Computed values

At the r2SCAN+rVV10 level, an isolated slab with 3 metal-atom layers built from bulk non-polar Pbcn HfO$_{2}$ in the (011) orientation (indexed on a 4.9 × 5.7 × 5.2 Å cell, bare) (remark: this method missed its lab check; it may have no barrier to the lower form; only metastable) shows a Δd_1,2/d$_{bulk}$ (cation layers counted from the higher-vacuum-level face) of -10.2 % and a Δd_2,3/d$_{bulk}$ (cation layers counted from the higher-vacuum-level face) of -7.7 %.
At the r2SCAN+rVV10 level, a free-standing ZrO$_{2}$ slab (parent phase: polar orthorhombic Pca21, orientation: (001), cation layers: 8) (polar axis c, 1×2 cell, with 1 × (O²⁻ added on the positive face and O²⁻ taken off on the negative face) per 53 Å² cell) (remark: not checked against measurements) shows a cation interlayer relaxation Δd_1,2 vs. bulk (counted from the P+ surface) of 1.2 %, a cation interlayer relaxation Δd_2,3 vs. bulk (counted from the P+ surface) of -1.2 %, a cation interlayer relaxation Δd_5,6 vs. bulk (counted from the P+ surface) of -0.1 % and a cation interlayer relaxation Δd_6,7 vs. bulk (counted from the P+ surface) of 0.5 %.